[DD-r2SCAN] hexagonal gallium nitride, Zn_{Ga}-As_{N} complex, most favourable atomic arrangement for each defect charge (remark: the spin is unsure; not checked against measurements): lowest principal value of the defect elastic dipole, q = +1, Fermi energy at the valence-band maximum (expansion positive) = 14.7 eV, P_2 (principal elastic dipole components ordered P_1 ≤ P_2 ≤ P_3, positive = expansive), q = +1, E_F = E_VBM = 23.8 eV, maximum principal elastic dipole, charge +1, E_F − E_VBM = 0 (positive for expansion) = 25.6 eV
[r2SCAN+rVV10] slab model of the orthorhombic Pca21 ZrO₂ (010) surface (free-standing, 6 cation layers), polar axis along c, 2×1 cell, no passivation, 2 Zr replaced by Al with 1 vacant O site(s) per 54 Å² cell, dopants in the middle layers (remark: not checked against measurements; the doped film is only metastable): mean effective coordination number (ECoN) of Al = 4.3, mean aluminum bond length ⟨d⟩ = 1.829 Å, average Bader effective charge of Al = 2.50 e, min. Al–Al pair distance = 3.54 Å, shortest Al–vacancy distance d(Al–V_O) = 3.48 Å, mean Δ(bond vector) far from dopants = 0.15 Å
[r2SCAN on HSE06 geometries] 2H-aluminum nitride, Nᵢ-Ga_{Al} complex, charge +1, spin 1, about Cs symmetry, nucleus: N with 1 N at 1.27 Å, 1 Al at 1.90 Å and 1 Ga at 1.96 Å, part of the defect and with the most spin (remark: in a test radical the isotropic part was over 25% off the all-electron value): ¹⁴N isotropic hyperfine coupling constant = 22.6 MHz, ¹⁴N anisotropic hyperfine constant b (A∥ = a + 2b) = 13.2 MHz
[PBEsol] amorphous InGaZnO4 with 6.9 OH per nm², band of the Ga-O stretch of O bonded to Ga, In and Sn (mixed with the Sn-O stretch of O bonded to Ga, In and Sn; one mode per cell) at the reacting site before the step O-SnMe3* + H2O → O-SnMe2(OH)* + CH4 (earlier: SnMe4 binds at O-H and loses Me as CH4), 1.2 nm² cell (remark: one small patch, and a learned potential made the glass): avg. bond length (stretching bonds) = 1.856 Å
[ωB97X-D3(BJ)] the reactant complex of the gas-phase protolysis W(NH2)Cl5 + NH3 → W(NH2)2Cl4 + HCl, singlet: scissile W–Cl bond distance = 2.43 Å, Mayer bond order of the W–Cl bond broken in the reaction = 0.91, scissile H–N bond distance = 1.02 Å, Mayer bond order of the H–N bond broken in the reaction = 0.93, W–N distance (bond formed in the reaction) = 2.28 Å, Mayer bond order of the W–N bond formed in the reaction = 0.55
[rev-vdW-DF2] CuCl on hydrogen-covered, Al-terminated θ-CuAl₂(001) (H coverage 19.2 nm⁻²), supercell area of 1.46 nm²: net adsorbate charge (Bader partitioning of the electron density) = -0.59 e, adsorption-induced work function change = -0.23 eV, ω_max of the adsorbate (harmonic) = 286 cm-1
[r2SCAN ΔSCF] amorphous oxide of Ga and Zn in the atomic ratio 2:1, Ga atom (neighbours O at 1.82, 1.84 and 1.91 Å; H at 1.60 Å; nearest metal Ga at 2.68 Å; 1.6 Å from the defect) at an O vacancy with two H 3.4 and 5.8 Å away (charge +2; as one H on metal and a hydroxyl; the missing O was bonded to 2 Ga and 1 Zn; the metals nearest to the vacant site are Ga at 1.7 Å, Ga at 2.0 Å, Zn at 2.2 Å, Ga at 3.3 Å and Zn at 3.4 Å) (remark: not checked against measurements; a learned potential made the glass; includes a lasting rearrangement of the glass; without the cell's charged background, about 0.2 eV higher per unit of positive charge): core-electron binding energy shift ΔCEBE of Ga 2p from the Ga mean in the defect-free film = 0.09 eV
[harmonic transition-state theory on RPBE//rev-vdW-DF2] reaction Ni(dmap)2* → Ni(dmap)* + dmap* on Ni/Si-terminated NiSi(111) precovered with 3.9 I per nm², 1.54 nm² cell, dmap: 1-dimethylamino-2-propoxide (remark: any barrier to entering the layer is left out; may be too fast, as any rise to the separated fragments isn't counted): log10 of the reactive sticking coefficient at 300 °C, neglecting site blocking by the layer = 0.0
[HSE06 at r2SCAN's lattice] zinc-blende gallium arsenide (F4̄3m), Hᵢ-Ga_{As} complex, charge -1, Cs symmetry, local vibrational mode: the 2nd highest of 3 (remark: the cell may be too small): harmonic mode frequency ω (64-site supercell, Brillouin zone sampled at one point) = 980 cm-1
[HSE06] beta-Si3N4 (P63/m), B on Si's site next to Si on N's site, on the N site with 3 Si neighbours at a mean 1.73 Å, net spin 1 μB at charge -1 and 0 μB at charge -2, in a metastable form at charge -2 (remark: one charge is never the lowest (negative U); the same atoms are lower as another defect; such barriers missed their lab check, and real ones can be far lower): classical barrier for electron capture at charge state -1 (configuration-coordinate diagram) = 0.00 eV, activation barrier for capture of an electron at charge -1, Marcus model = 0.00 eV
[HSE06] aluminum on the silicon site near the interface of SiO₂ on polar-face Al₀.₂₅Ga₀.₇₅N, SiO₂/Al₀.₂₅Ga₀.₇₅N interface #2 (N-polar, (0001̄)), 1.3 Å on the amorphous SiO₂ side, bonded to 1N+3O (remark: one site in one model; involves a charge at which the stack's own anions bond to each other; this method missed its lab check): defect transition level (+1/0) above E_V of Al₀.₂₅Ga₀.₇₅N = 0.77 eV, E_C − E_t (+1/0, Al₀.₂₅Ga₀.₇₅N) = 2.95 eV, ε(+1/0) − E_VBM, a-SiO₂ = 1.63 eV, depth of the (+1/0) defect level below the conduction band edge of amorphous SiO₂ = 5.85 eV
[binary-encounter-Bethe (BEB) theory on Hartree-Fock orbitals with an ωB97M-V threshold] gaseous Cu(nacnac)(PF3), name: (N,N'-dimethyl-2,4-pentanediiminato)(trifluorophosphine)copper (remark: not checked against measurements): total EI cross section (8 eV) = 0.345 Å², total EI cross section (10 eV) = 0.957 Å², total EI cross section (12 eV) = 1.74 Å², total EI cross section (15 eV) = 3.37 Å², total EI cross section (20 eV) = 7.88 Å², total EI cross section (30 eV) = 16.1 Å²
[ωB97M-V//ωB97X-D3(BJ)] Si(CH₃)₄ + PH₃ → CH₃Si(CH₃)₂PH₂ + CH₄ (gas-phase protonolysis) (remark: this method missed its lab check on activation energies): activation enthalpy at 298 K relative to the separated reactants on the singlet surface = 287.7 kJ/mol
[RPBE//rev-vdW-DF2] IrF₆ adsorbed on silicon-terminated IrSi(011) (lattice axes b < a < c) with a precoverage of 7.6 I per nm², supercell area of 1.57 nm² (remark: the same calculation in rev-vdW-DF2 missed its lab check on clean surfaces; the layer rearranges into a higher form than its reference, and a lower one may exist; it may split as it lands): ΔE_ads relative to the clean surface (positive = weaker adsorption) = 2.96 eV
[ωB97X-D3(BJ)] product complex for the gas-phase ligand-exchange reaction RuCl₄ + Zn(C₂H₅)₂ → Ru(C₂H₅)Cl₃ + Zn(C₂H₅)Cl, S = 0: scissile Ru–Cl bond distance = 2.47 Å, Mayer bond order of the Ru–Cl bond broken in the reaction = 0.56, scissile Zn–C bond distance = 4.56 Å, Mayer bond order of the Zn–C bond broken in the reaction = 0.00, Ru–C distance (bond formed in the reaction) = 2.00 Å, Mayer bond order of the Ru–C bond formed in the reaction = 1.01
[r2SCAN] niobium carbide (Fm3̄m), substitutional vanadium impurity at the Nb site, chemical-potential range limited by precipitation of the pure elements or by vacancies forming spontaneously, without other compounds as competing phases (remark: not checked against measurements): dissolution energy of V from bulk V (Nb-rich) = -0.76 eV, dissolution energy of V from bulk V (C-rich) = -0.82 eV
[DD-r2SCAN] cubic yttrium oxide, Zn_{Y} defect, Y site surrounded by 6 O atoms averaging 2.28 Å away, m_tot(q = -1) = 0 μB, m_tot(q = -2) = 1 μB (remark: it has rearranged away from the named sites; one charge is never the lowest (negative U); such values missed their lab check): structural relaxation energy of the q = -1 state from the atomic positions of the q = -2 state = 1.84 eV
[PBEsol] H-capped (001) face of silicon with 2×1 periodicity, band of the Sn-H stretch of SnH bonded to three Si (one mode per cell) at the reacting site before the step H* + H* → H2(g) (at neighbouring atoms of two dimers in one row (Si-H and Sn-H)), 2.4 nm² surface cell: harmonic normal-mode frequency = 1820 cm-1
[harmonic transition-state theory on RPBE//rev-vdW-DF2] reaction Mo(CH3C(CH2)(CH3)N)((CH3)3CN)* → Mo((CH3)3CN)* + CH3C(CH2)(CH3)N* on Mo/Si-terminated tetragonal MoSi2(110): log10 of the forward rate coefficient in s⁻¹ at 200 °C = -4.4, log10 of the forward rate coefficient in s⁻¹ at 300 °C = -1.3, log10 of the forward rate coefficient in s⁻¹ at 400 °C = 0.8, log10 of the reverse rate coefficient in s⁻¹ per surface site at 300 °C, for unit coverages of the reacting species = 5.3
[optB88-vdW//rev-vdW-DF2] cyclo[CH₂CH₂CH₂CH₂CH₂]/Mo₅Si₃(110) adsorption system (Si-terminated surface) (remark: the same calculation in rev-vdW-DF2 missed its lab check on binding energies): harmonic free energy of adsorption at 10 Pa and 200 °C = 0.59 eV, harmonic free energy of adsorption at 10 Pa and 300 °C = 0.82 eV, harmonic free energy of adsorption at 10 Pa and 400 °C = 1.04 eV
[harmonic transition-state theory on RPBE//rev-vdW-DF2] reaction CoCp(CO)2* → Co(cyclo[CCHCHCHCH])(CO)2* + H* on Co/Si-terminated CoSi(100) precovered with 6.4 Cl per nm², supercell area of 1.56 nm² (remark: the surface itself rearranges; the layer rearranges into a higher form than its reference, and a lower one may exist; may be too fast, as any rise to the separated fragments isn't counted; the reactant is unbound in this method, so this means little): log10 of the forward rate coefficient in s⁻¹ at 200 °C = 3.4, log10 of the forward rate coefficient in s⁻¹ at 300 °C = 5.0, log10 of the forward rate coefficient in s⁻¹ at 400 °C = 6.2
[LDA on r2SCAN+rVV10 geometries] isolated slab with 6 metal-atom layers built from bulk P42/nmc Hf₀.₅Zr₀.₅O₂ in the (101) orientation, indexed on a 3.6 × 3.6 × 5.2 Å cell, Hf and Zr in alternate planes, bare, doped with 1 La for Hf and 1 F for O per 45 Å² cell, dopants in the second cation layer (remark: not checked against measurements; includes a move of the F to the surface): lanthanum dissolution energy (hexagonal La₂O₃ + HF in, monoclinic HfO₂ + H₂O out) = -1.195 eV per La, E_vac offset change vs. undoped film (dopant-side face − far face) = -0.15 eV
[HSE06] ZnTe (F-43m), Sb on Zn's site, net spin 1 μB at charge +2 and 0 μB at charge +1 (remark: such values missed their lab check): structural relaxation energy of the q = +2 state from the atomic positions of the q = +1 state = 0.17 eV, Huang–Rhys factor in charge state +2, starting from the geometry of charge state +1 = 11, accepting-mode phonon energy ħΩ for charge state +2, along the +2/+1 configuration coordinate = 14 meV, structural relaxation energy of the q = +1 state from the atomic positions of the q = +2 state = 0.20 eV, Huang–Rhys factor in charge state +1, starting from the geometry of charge state +2 = 12, accepting-mode phonon energy ħΩ for charge state +1, along the +2/+1 configuration coordinate = 15 meV
[r2SCAN+rVV10 on rev-vdW-DF2 geometries] unpassivated (110) face of rutile-structured SnO₂, ordered monolayer of the thiol C11H24S (R-SH → RS* + H*, R = undecyl, H* on a surface anion), Γ = 3.11 molecules nm⁻², 2/cell (remark: not checked against measurements; sensitive to the slab's thickness): grafting energy per molecule from the vapour onto the ungrafted surface (favourable when negative) = -2.89 eV
[r2SCAN with a full core hole] amorphous phase of In-Ga-Zn-O with 1:4:1 cation stoichiometry, O atom (neighbours Ga at 1.84 Å (which has 4 O), Ga at 1.85 Å (4 O), Ga at 1.87 Å (4 O)), melt-quench model no. 3, without defects, 1 eV smearing, energy calibration from the experimental ZnO peak position (remark: not checked against measurements; a learned potential made the glass): σ_peak (O K-edge absorption, 1st of 2 peaks) = 1.31 Mb, O K-edge absorption cross section at the 2nd of 2 peaks = 1.09 Mb
[HSE06] BiSbTe₃ (P2/m), Zn_{Bi} defect, chemically ordered alloy: distance between Zn and its nearest neighbor Te in the -1 charge state = 2.62 Å, Zn dopant offset from the lattice site at q = -1 = 1.03 Å
[r2SCAN] Cu₃Sn (Pmmn), D0ₐ-type (b < c < a), shear on the (010) plane in the [001] direction, all other stresses relaxed to zero (remark: this method missed its lab check): theoretical shear strength at the first true-stress peak = 4.80 GPa, ratio of ideal shear strength to shear modulus = 0.083
[r2SCAN+rVV10] Ge(100)-(2×1), with one H on each dimer atom, after replacing 6.3 H per nm² by Cl, 1.28 nm² cell (remark: from a provisional projection): mean ICOHP for Cl-Ge pairs where the added Cl binds to 1 Ge = -6.59 eV, mean BO(Cl–Ge) by ICOBI, added Cl bonded to 1 Ge = 0.92
[TASK on r2SCAN geometries] O-doped 4H-SiC (P6₃mc, 3.0×10²¹ cm⁻³, 6.25% of C sites substituted), ordered neutral dopants, h site next to 4 Si, undoped-host r2SCAN lattice, site symmetry Cs, no SOC (remark: not checked against measurements; the structure may be peculiar to so small a cell; another form is close in energy, and other methods may prefer it; one dopant per cell can't show mixed charge states): ratio of free-carrier concentration in the host bands to dopant concentration = 0.00
[HISS + transition-state theory with r2SCAN prefactors] interstitial hydrogen in amorphous indium tin oxide (In:Sn = 9:1), model 3 (153 atoms/cell) (remark: a learned potential made the glass; the activation energy is too high, to judge by measurements on In-Ga-Zn oxides): log10 of the defect diffusivity in cm²/s, charge +1, 100 °C = -18.3, log10 of the defect diffusivity in cm²/s, charge +1, 200 °C = -14.6, log10 of the defect diffusivity in cm²/s, charge +1, 300 °C = -12.1, log10 of the defect diffusivity in cm²/s, charge +1, 400 °C = -10.4
[r2SCAN+rVV10 with HSE06 band edges] GaAlSb₂ (P4̄m2), Pt_{Ga} defect, chemically ordered alloy (remark: a lower state may be missing; a further charge may be stable): most positive stable charge = 0.00 e
[LDA on r2SCAN+rVV10 geometries] (001)-oriented polar orthorhombic Hf₀.₅Zr₀.₅O₂ (space group Pca2_1) between short-circuited (110)-oriented molybdenum electrodes, 8 cation layers, chemically ordered alloy, body-centered cubic Mo strained into lattice match with the film, sharp-interface monodomain model, P relative to Fm-3m fluorite, top-interface H excess of 1/2 per terminating cation, polarized from top to bottom (remark: not checked against measurements): electric field in the film perpendicular to the interfaces (positive in the polarisation direction) = -0.1 MV/cm